{"formula": "hexagonal Eu6ZnIn", "sg": "P-6m2", "xc": "DFT-PBEsol", "net magnetic moment μ [μB per atom]": 5.54}